Task: estimate the SG4 result for K₆Na₆Bi₃Sb (potassium sodium bismuth antimonide) in Cm (remark: doubtful: it includes the strain energy of another functional's geometry).
Answer: mixing enthalpy with respect to P3m1 K₃Na₃Bi₂ and P3m1 K₃Na₃Sb₂ 1.562 meV atom⁻¹

Q: What does SG4 give for K₃Na₃BiSb (potassium sodium bismuth antimonide) in Cm (remark: doubtful: it includes the strain energy of another functional's geometry)?
A: The mixing enthalpy with respect to P3m1 K₃Na₃Bi₂ and P3m1 K₃Na₃Sb₂ is 0.878 meV atom⁻¹.